Within DFT (r2SCAN), Mn3Al5 (I4/mmm) is found to have a bulk modulus of 98 GPa.
Sr₂ZnSi₃ (Fmmm, no. 69) was studied in DFT (r2SCAN), where its bulk modulus equals 62 GPa.
Cu₃AsSeS₃ (Cm, no. 8) was studied in DFT (r2SCAN), where its bulk modulus equals 78 GPa.
orthorhombic Ta₃N₅ was studied in r2SCAN+rVV10, where its bulk modulus equals 264 GPa.
Within DFT (r2SCAN), Mn2FeSi (F-43m) is found to have a bulk modulus of 136 GPa.
Within DFT (r2SCAN), MgZn3Te4 (P-43m) is found to have a bulk modulus of 46 GPa.
Hf3Zr2Ge3 (P63/mcm) was studied in DFT (r2SCAN), where its bulk modulus equals 136 GPa.
Within DFT (r2SCAN), NdAg₂Zn₃ (P6/mmm, no. 191) is found to have a bulk modulus of 90 GPa.